Computed values

At the r²SCAN level, a random alloy of AgBi0.25In0.75Se2 [#166] shows an alloy formation energy relative to the end members of -6.6 meV atom⁻¹, an interaction parameter Ω of -0.141 eV per shared site, a crystallographic density Dx of 7.27 g/cm3 and a unit-cell volume increase over the Vegard value of -0.2 %.

At the r2SCAN+rVV10 level, a random alloy of GaSe0.5Te0.5 [#194] shows an alloy formation energy relative to the end members of 15.4 meV atom⁻¹, an interaction parameter Ω of 0.123 eV per shared site, a crystallographic density Dx of 5.18 g/cm3 and a unit-cell volume increase over the Vegard value of 1.1 %.

At the r2SCAN+U level, a random alloy of Ta2V0.5Mg0.5O6 [#136] shows an alloy formation energy relative to the end members of 0.1 meV atom⁻¹, an interaction parameter Ω of 0.003 eV per shared site, a net spin moment ms of 0.00 μB per atom, a crystallographic density Dx of 7.95 g/cm3 and a unit-cell volume increase over the Vegard value of 0.0 %.

At the r²SCAN level, a random alloy of BaNb0.5Sn0.5O3 [Pm-3m] shows an alloy formation energy relative to the end members of 27.4 meV atom⁻¹, an interaction parameter Ω of 0.547 eV per shared site, a net spin moment ms of 0.08 μB per atom, a crystallographic density Dx of 6.89 g/cm3 and a unit-cell volume increase over the Vegard value of 0.6 %.

At the r²SCAN level, a random alloy of Lu1.8Bi0.2Sn2O7 [Fd-3m] shows an alloy formation energy relative to the end members of 0.2 meV atom⁻¹, an interaction parameter Ω of 0.011 eV per shared site, a crystallographic density Dx of 8.50 g/cm3 and a unit-cell volume increase over the Vegard value of 0.0 %.

According to r²SCAN, a random alloy of Ta1.25Mo3.75Si3 [#140] has an alloy formation energy relative to the end members of -9.0 meV atom⁻¹, an interaction parameter Ω of -0.077 eV per shared site, a crystallographic density Dx of 9.53 g/cm3 and a unit-cell volume increase over the Vegard value of 0.0 %.

At the r2SCAN+U level, a random alloy of CaAl1.5Cr0.5O4 [#62] shows an alloy formation energy relative to the end members of 3.1 meV atom⁻¹, an interaction parameter Ω of 0.058 eV per shared site, a crystallographic density Dx of 4.20 g/cm3 and a unit-cell volume increase over the Vegard value of 0.1 %.

According to r2SCAN+rVV10, a random alloy of Bi0.75Sb1.25Se3 [#62] has an alloy formation energy relative to the end members of -0.2 meV atom⁻¹, an interaction parameter Ω of -0.002 eV per shared site, a crystallographic density Dx of 6.45 g/cm3 and a unit-cell volume increase over the Vegard value of 0.3 %.

According to r2SCAN+rVV10, a random alloy of Mo0.238Zr0.762S2 [#164] has an alloy formation energy relative to the end members of 39.8 meV atom⁻¹, an interaction parameter Ω of 0.658 eV per shared site, a net spin moment ms of 0.10 μB per atom, a crystallographic density Dx of 3.97 g/cm3 and a unit-cell volume increase over the Vegard value of 1.0 %.

According to r²SCAN, a random alloy of Hf0.625Mo0.375O2 [P21/c] has an alloy formation energy relative to the end members of 17.1 meV atom⁻¹, an interaction parameter Ω of 0.219 eV per shared site, a crystallographic density Dx of 8.86 g/cm3 and a unit-cell volume increase over the Vegard value of 0.4 %.

According to r2SCAN+rVV10, a random alloy of Ta0.5Nb0.5S2 [#194] has an alloy formation energy relative to the end members of -4.1 meV atom⁻¹, an interaction parameter Ω of -0.049 eV per shared site, a net spin moment ms of 0.00 μB per atom, a crystallographic density Dx of 5.69 g/cm3 and a unit-cell volume increase over the Vegard value of 0.2 %.

At the r²SCAN level, a random alloy of GdLaCuO4 [I4/mmm] shows an alloy formation energy relative to the end members of 7.9 meV atom⁻¹, an interaction parameter Ω of 0.110 eV per shared site, a net spin moment ms of 0.00 μB per atom, a crystallographic density Dx of 7.40 g/cm3 and a unit-cell volume increase over the Vegard value of 0.2 %.

According to r²SCAN, a random alloy of Zn0.75Cd0.25GeP2 [#122] has an alloy formation energy relative to the end members of 9.1 meV atom⁻¹, an interaction parameter Ω of 0.194 eV per shared site, a crystallographic density Dx of 4.28 g/cm3 and a unit-cell volume increase over the Vegard value of 0.1 %.

According to r²SCAN, a random alloy of Pt0.254Al0.746 [#225] has an alloy formation energy relative to the end members of -516.9 meV atom⁻¹, an interaction parameter Ω of -2.728 eV per shared site, a crystallographic density Dx of 7.64 g/cm3 and a unit-cell volume increase over the Vegard value of -3.8 %.

At the r2SCAN+U level, a random alloy of LuV0.75Cr0.25O3 [Pnma] shows an alloy formation energy relative to the end members of 1.6 meV atom⁻¹, an interaction parameter Ω of 0.044 eV per shared site, a net spin moment ms of 0.45 μB per atom, a crystallographic density Dx of 8.37 g/cm3 and a unit-cell volume increase over the Vegard value of 0.0 %.

According to r²SCAN, a random alloy of Cu2ZrIn0.5Al0.5 [#225] has an alloy formation energy relative to the end members of 1.5 meV atom⁻¹, an interaction parameter Ω of 0.024 eV per shared site, a crystallographic density Dx of 7.69 g/cm3 and a unit-cell volume increase over the Vegard value of 0.1 %.

According to r2SCAN+rVV10, a random alloy of Zn0.104Cd0.896S [#186] has an alloy formation energy relative to the end members of 5.0 meV atom⁻¹, an interaction parameter Ω of 0.107 eV per shared site, a crystallographic density Dx of 4.75 g/cm3 and a unit-cell volume increase over the Vegard value of -0.1 %.

According to r2SCAN+rVV10, a random alloy of Sc2Te0.75Se2.25 [#70] has an alloy formation energy relative to the end members of 16.0 meV atom⁻¹, an interaction parameter Ω of 0.142 eV per shared site, a crystallographic density Dx of 4.77 g/cm3 and a unit-cell volume increase over the Vegard value of 0.3 %.

According to r²SCAN, a random alloy of V3Ge0.25Al0.75 [Pm-3n] has an alloy formation energy relative to the end members of 2.8 meV atom⁻¹, an interaction parameter Ω of 0.060 eV per shared site, a net spin moment ms of 0.01 μB per atom, a crystallographic density Dx of 5.73 g/cm3 and a unit-cell volume increase over the Vegard value of -0.9 %.

According to r2SCAN+rVV10, a random alloy of InSb0.756P0.244 [#216] has an alloy formation energy relative to the end members of 25.5 meV atom⁻¹, an interaction parameter Ω of 0.276 eV per shared site, a crystallographic density Dx of 5.53 g/cm3 and a unit-cell volume increase over the Vegard value of -0.3 %.

At the r2SCAN+U level, a random alloy of Gd0.75Y0.25TiO3 [#62] shows an alloy formation energy relative to the end members of 0.5 meV atom⁻¹, an interaction parameter Ω of 0.012 eV per shared site, a net spin moment ms of 0.85 μB per atom, a crystallographic density Dx of 6.64 g/cm3 and a unit-cell volume increase over the Vegard value of 0.0 %.

At the r²SCAN level, a random alloy of Mo0.733Mn0.267B [Cmcm] shows an alloy formation energy relative to the end members of 28.6 meV atom⁻¹, an interaction parameter Ω of 0.292 eV per shared site, a net spin moment ms of 0.39 μB per atom, a crystallographic density Dx of 7.96 g/cm3 and a unit-cell volume increase over the Vegard value of 2.4 %.

At the r²SCAN level, a random alloy of Sr0.875Ca0.125SnO3 [#62] shows an alloy formation energy relative to the end members of 4.7 meV atom⁻¹, an interaction parameter Ω of 0.216 eV per shared site, a crystallographic density Dx of 6.27 g/cm3 and a unit-cell volume increase over the Vegard value of 0.1 %.

At the r²SCAN level, a random alloy of Ni0.762Mg1.238Si [#225] (remark: The cell didn't keep the structure that is given, since its atoms moved up to 2.8 Å from their sites and it was strained by 13%, so its values are those of a distorted form) shows an alloy formation energy relative to the end members of 64.5 meV atom⁻¹, an interaction parameter Ω of 0.410 eV per shared site, a crystallographic density Dx of 3.57 g/cm3 and a unit-cell volume increase over the Vegard value of -6.1 %.